First-principles data

*Al(N(CH₃)₂)(acac) → *Al(acac) + *N(CH₃)₂ over IrAl(110) (Al/Ir termination, acac = acetylacetonate), acac: acetylacetonate by harmonic transition-state theory on optB88-vdW//rev-vdW-DF2 (remark: the same calculation in rev-vdW-DF2 missed its lab check on barriers) -> log10(k1/s⁻¹), forward step, T = 200 °C -0.4, log10(k1/s⁻¹), forward step, T = 300 °C 1.8, log10(k1/s⁻¹), forward step, T = 400 °C 3.4, log₁₀(k_−1/s⁻¹), reverse step, per site with θ = 1 for each reacting adsorbate, T = 300 °C 7.4
cyclo[CCCH₂CH₂CCCH₂CH]* + O* → cyclo[CCCH₂CHCCCHCH₂]* + OH* on Ir(211) by harmonic transition-state theory on optB88-vdW//rev-vdW-DF2 (remark: the same calculation in rev-vdW-DF2 missed its lab check on barriers) -> 200 °C forward rate constant per site at unit coverages, log10(k/s⁻¹) -3.9, 300 °C forward rate constant per site at unit coverages, log10(k/s⁻¹) -0.9, 400 °C forward rate constant per site at unit coverages, log10(k/s⁻¹) 1.2, log₁₀(k_−1/s⁻¹), reverse step, per site with θ = 1 for each reacting adsorbate, T = 300 °C 0.0
reaction HfN* → Hf* + N* on Hf/N-terminated HfN(100) by harmonic transition-state theory on r2SCAN+rVV10//rev-vdW-DF2 (remark: the same calculation in rev-vdW-DF2 missed its lab check on barriers; the program warned about an electronic state) -> log10(k1/s⁻¹), forward step, T = 200 °C -20.5, log10(k1/s⁻¹), forward step, T = 300 °C -14.7, log10(k1/s⁻¹), forward step, T = 400 °C -10.6, log₁₀(k_−1/s⁻¹), reverse step, per site with θ = 1 for each reacting adsorbate, T = 300 °C 10.7
the reaction SiH3F* → SiH2F* + H* on Mo(111) by harmonic transition-state theory on rev-vdW-DF2 (remark: this method missed its lab check on barriers; it probably has a faster way to split) -> log10(k1/s⁻¹), forward step, T = 200 °C 12.7, log10(k1/s⁻¹), forward step, T = 300 °C 12.7, log10(k1/s⁻¹), forward step, T = 400 °C 12.8, log₁₀(k_−1/s⁻¹), reverse step, per site with θ = 1 for each reacting adsorbate, T = 300 °C -0.4, log10 of the reactive sticking coefficient at 300 °C 0.0
cyclo[CCCHCHCH]* dissociation to cyclo[CCCCHCH]* + H* over the Sc/Si-terminated (010) surface of ScSi (indexed with c < a < b) by harmonic transition-state theory on RPBE//rev-vdW-DF2 (remark: the barrier may be too low, as DFT didn't follow the whole path) -> log10(k1/s⁻¹), forward step, T = 200 °C -1.4, log10(k1/s⁻¹), forward step, T = 300 °C 1.0, log10(k1/s⁻¹), forward step, T = 400 °C 2.7, log₁₀(k_−1/s⁻¹), reverse step, per site with θ = 1 for each reacting adsorbate, T = 300 °C 2.3
reaction SiH3I* → SiH3* + I* on Si-terminated ZrSi2(021) (axes c < a < b) by harmonic transition-state theory on rev-vdW-DF2 (remark: this method missed its lab check on barriers) -> log10(k1/s⁻¹), forward step, T = 200 °C 12.2, log10(k1/s⁻¹), forward step, T = 300 °C 12.2, log10(k1/s⁻¹), forward step, T = 400 °C 12.2, log₁₀(k_−1/s⁻¹), reverse step, per site with θ = 1 for each reacting adsorbate, T = 300 °C -3.3, log10 of the reactive sticking coefficient at 300 °C -0.1
SiI₃N(C(CH₃)(NCH₃))(CH₃)(a) fragmentation to SiI₂N(C(CH₃)(NCH₃))(CH₃)(a) + I(a) on (011)-oriented IrSi with a terminating layer of Si (axes chosen so that b < a < c) by harmonic transition-state theory on RPBE//rev-vdW-DF2 (remark: a lower, chelated state may have been missed; the reactant is unbound in this method, so this means little) -> log10(k1/s⁻¹), forward step, T = 200 °C 11.4, log10(k1/s⁻¹), forward step, T = 300 °C 11.6, log10(k1/s⁻¹), forward step, T = 400 °C 11.7
reaction C6H6* → cyclo[CCHCHCHCHCH]* + H* on Si-terminated C54-TiSi2(111) precovered with 18.4 Si per nm², surface cell area 1.36 nm² by harmonic transition-state theory on RPBE//rev-vdW-DF2 (remark: the surface itself rearranges; the layer rearranges into a lower form than its reference; an adsorbed state may be short-lived; the layer is metastable; only an estimate, as no saddle converged; the reactant is unbound in this method, so this means little) -> log10(k1/s⁻¹), forward step, T = 200 °C 12.5, log10(k1/s⁻¹), forward step, T = 300 °C 12.9, log10(k1/s⁻¹), forward step, T = 400 °C 13.1
formation of NH₂* and HI* from NH₃* and I* on Al-terminated γ-TiAl(110) by harmonic transition-state theory on RPBE//rev-vdW-DF2 (remark: a lower minimum lies just before the saddle; only an estimate, as no saddle converged) -> 200 °C forward rate constant per site at unit coverages, log10(k/s⁻¹) -2.4, 300 °C forward rate constant per site at unit coverages, log10(k/s⁻¹) 0.4, 400 °C forward rate constant per site at unit coverages, log10(k/s⁻¹) 2.4
reaction cyclo[C(CH2CH3)CH2CH2CHCH]* → EtCpH* + H* on Ru/Si-terminated CsCl-type RuSi(110), EtCpH: 1-ethylcyclopentadiene by harmonic transition-state theory on RPBE//rev-vdW-DF2 -> log10(k1/s⁻¹), forward step, T = 200 °C 6.3, log10(k1/s⁻¹), forward step, T = 300 °C 7.5, log10(k1/s⁻¹), forward step, T = 400 °C 8.4, log₁₀(k_−1/s⁻¹), reverse step, per site with θ = 1 for each reacting adsorbate, T = 300 °C 7.0
the reaction Co(Cp)* + H* → Co* + CpH* on Al/Co-terminated CoAl(110) by harmonic transition-state theory on r2SCAN+rVV10//rev-vdW-DF2 (remark: the same calculation in rev-vdW-DF2 missed its lab check on barriers; the energy of spin polarization is rev-vdW-DF2's; may be too high, as its change with spin is borrowed; the saddle is only one stage's, and another may be higher; the barrier may be too low, as DFT didn't follow the whole path; DFT didn't follow the whole path; the slab's lower magnetic state isn't used) -> 200 °C forward rate constant per site at unit coverages, log10(k/s⁻¹) -11.6, 300 °C forward rate constant per site at unit coverages, log10(k/s⁻¹) -7.4, 400 °C forward rate constant per site at unit coverages, log10(k/s⁻¹) -4.5
reaction Rh(hfac)* + H* → Rh* + Hhfac* on Rh(211), Hhfac: hexafluoroacetylacetone (enol), hfac: hexafluoroacetylacetonate by harmonic transition-state theory on r2SCAN+rVV10//rev-vdW-DF2 (remark: the same calculation in rev-vdW-DF2 missed its lab check on barriers; the saddle is only one stage's, and another may be higher; DFT didn't follow the whole path; the slab's lower magnetic state isn't used) -> 200 °C forward rate constant per site at unit coverages, log10(k/s⁻¹) 1.7, 300 °C forward rate constant per site at unit coverages, log10(k/s⁻¹) 3.7, 400 °C forward rate constant per site at unit coverages, log10(k/s⁻¹) 5.2, log₁₀(k_−1/s⁻¹), reverse step, per site with θ = 1 for each reacting adsorbate, T = 300 °C 6.8
CoH(PF₃)₄(a) → CoH(PF₃)₃(a) + PF₃(a), CoSi(100), Co/Si termination by harmonic transition-state theory on rev-vdW-DF2 (remark: this method missed its lab check on barriers; only an estimate, as no saddle converged) -> log10(k1/s⁻¹), forward step, T = 200 °C 6.3, log10(k1/s⁻¹), forward step, T = 300 °C 7.2, log10(k1/s⁻¹), forward step, T = 400 °C 7.8, log₁₀(k_−1/s⁻¹), reverse step, per site with θ = 1 for each reacting adsorbate, T = 300 °C -14.6, log10 of the reactive sticking coefficient at 300 °C -4.2
the reaction SiH3SiH2* → SiH3* + SiH2* on Si-terminated Mo3Si(110) by harmonic transition-state theory on r2SCAN+rVV10//rev-vdW-DF2 (remark: the same calculation in rev-vdW-DF2 missed its lab check on barriers; an adsorbate has partly split) -> log10(k1/s⁻¹), forward step, T = 200 °C 8.6, log10(k1/s⁻¹), forward step, T = 300 °C 9.4, log10(k1/s⁻¹), forward step, T = 400 °C 9.9
H loss from cyclo[C(O)CH₂CHCHCHCH₂CH₂CH]* to the surface, giving cyclo[C(O)CH₂CHCHCHCHCH₂CH]* + H*, on Cu(111) by harmonic transition-state theory on optB88-vdW//rev-vdW-DF2 (remark: the same calculation in rev-vdW-DF2 missed its lab check on barriers) -> log10(k1/s⁻¹), forward step, T = 200 °C 5.9, log10(k1/s⁻¹), forward step, T = 300 °C 7.2, log10(k1/s⁻¹), forward step, T = 400 °C 8.2, log₁₀(k_−1/s⁻¹), reverse step, per site with θ = 1 for each reacting adsorbate, T = 300 °C 8.5
detachment of C₆H₆ from surface-bound Ru(C₆H₆), with both C₆H₆ and Ru staying adsorbed, on Ru(10-11) by harmonic transition-state theory on r2SCAN+rVV10//rev-vdW-DF2 (remark: the same calculation in rev-vdW-DF2 missed its lab check on barriers; an earlier saddle may be higher) -> log10(k1/s⁻¹), forward step, T = 200 °C 10.2, log10(k1/s⁻¹), forward step, T = 300 °C 10.7, log10(k1/s⁻¹), forward step, T = 400 °C 11.1, log₁₀(k_−1/s⁻¹), reverse step, per site with θ = 1 for each reacting adsorbate, T = 300 °C 7.4